{"compound": "Cu(100) with Cr on 1/4 of the lattice sites of the first layer", "method": "r2SCAN+rVV10", "remark": "the added element's arrangement is assumed", "workfunction [eV]": 4.40}
{"compound": "Ru(0001), with a full layer of H in fcc hollows", "method": "RPBE", "workfunction [eV]": 4.83}